First-principles data

When nitrous oxide (N₂O) (space group No. 62) (6 GPa) is calculated with GAM, the calculated minimum direct band gap is 5.776 eV.

We ran LDA on COS (space group R3m) (at 2 GPa) and found that its calculated electronic band gap is 3.91 eV.

When Pb₇S₃SeTe₃ (space group No. 160) (-4.5% equibiaxial strain in (101̄0)) is calculated with SevenNet-0 (machine-learned potential), the E(ε) − E(0) is 23.34 meV/atom and the average in-plane stress (tensile positive) is -2.750 GPa.

We ran PBEsol on BaNiPdP4 (space group I-4m2) and found that its calculated electronic band gap is 0.00 eV.

We ran rVV10 on VTiMoS6 (space group P3m1) and found that its magnetization M is 0.10 Bohr magnetons per atom.

When GeSU (space group No. 139) is calculated with HSE06 (remark: doubtful; without LO-TO splitting), the ω_max(Γ) is 271 cm⁻¹.

When S₆SnTaV (space group No. 162) is calculated with TM (remark: not the ground state), the magnetization M is 0.12 Bohr magnetons per atom.

We ran MS-PBEl on Fe₅Sc₄Zr (space group No. 123) and found that its near-Fermi-level density of states (DOS, window half-width ≈ 0.2 eV) is 1.362 states/eV per atom, its spin polarization near the Fermi level is -57.04 % and its maximum site-projected spin moment is 2.229 Bohr magnetons.

We ran OFR2 on Ga₄Pt₂Zn₃ (space group No. 12) (remark: doubtful: it includes the strain energy of another functional's geometry) and found that its formation energy from the elements is -0.29 eV atom⁻¹.

When Se₆Te₄Ti₅ (space group No. 164) is calculated with r2SCAN+rVV10, the bulk modulus is 33 GPa.

We ran MACE-MPA-0 (machine-learned potential) on LuCoNiAs2 (space group P4/nmm) (remark: without LO-TO splitting) and found that its ω_max(Γ) is 279 cm⁻¹.

We ran rVV10 on MoS₄Sn (space group No. 10) and found that its near-Fermi-level density of states (DOS, window half-width ≈ 0.2 eV) is 0.388 states/eV per atom, its G_VRH is 25.58 GPa, its E_VRH is 63.81 GPa and its Poisson's ratio (Voigt–Reuss–Hill average) is 0.247.

We ran PBEsol on fergusonite lutetium niobate (-1% uniaxial deformation along [010]) and found that its calculated minimum direct band gap is 3.684 eV.

We ran PET-OMat-S+D3(BJ) (machine-learned potential) on HgMg₄S₅ (space group No. 82) and found that its lowest optical-branch frequency at the BZ center (negative for an imaginary mode) is 57.23 cm⁻¹.

We ran PBEsol+DMFT on Rh2Pt7 (space group P-31m) and found that its largest local d moment surviving at long times in the paramagnet is 0.258 Bohr magnetons, its maximum equal-time d-shell moment is 1.306 Bohr magnetons and its mass enhancement m*/m is 1.091.

When NiPd₂Si₄Zr (space group No. 6) (+1.5% equibiaxial strain in (100)) is calculated with r2SCAN, the unit-cell edge length a is 5.548 Å, the b is 3.762 Å, the unit-cell parameter c is 5.891 Å, the ρ is 6.558 g/cc, the average nearest-neighbor distance ⟨dNN⟩ is 2.410 Å and the distance from zirconium to the closest atom in its first coordination shell is 2.681 Å.

We ran PBEsol on Cu4Zn2SiGeS8 (space group Amm2) and found that its harmonic average of the effective mass of holes over crystal directions is 0.371 m₀.

We ran PBEsol on Cu₂Ga₂HgS₅ (space group No. 8) and found that its cell volume per atom is 19.8 Å3/atom.

We ran PBEsol on B2 RuV and found that its near-Fermi-level density of states (DOS, window half-width ≈ 0.4 eV) is 1.650 states/eV per atom.

We ran SevenNet-l3i5 (machine-learned potential) on SnV (space group No. 191) (+2% equibiaxial strain in (101̄0)) and found that its E(ε) − E(0) is 8.418 meV/atom and its average in-plane stress (tensile positive) is 3.364 GPa.

When InO₃Sn (space group No. 162) is calculated with r2SCAN, the cell volume per atom is 17.2 Å3/atom.

When Fe₄Ni₂PdPt (space group No. 65) (10 GPa) is calculated with MVS, the magnetization M is 1.73 Bohr magnetons per atom.

When F₄SrZn (space group No. 88) is calculated with HSE06, the optical absorption threshold at 10 per micron is 8.446 eV, the reflectance at 589 nm is 3.186 %, the index of refraction at 589 nm is 1.435, the k (589 nm) is 0.000, the index of refraction at 193 nm is 1.521 and the k (193 nm) is 0.000. Measurements on it find a refractive index of 1.455 (at 589 nm, mean index of uniaxial crystal).

We ran r2SCAN+SOC on Au₄Zr (space group No. 87) (+2% equibiaxial strain in (001)) and found that its calculated electronic band gap is 0.00 eV.